{"compound": "CdRhSr2N", "space_group": "P4/mmm", "method": "WC", "N(E) within ~0.2 eV of EF [states/eV per atom]": 0.415}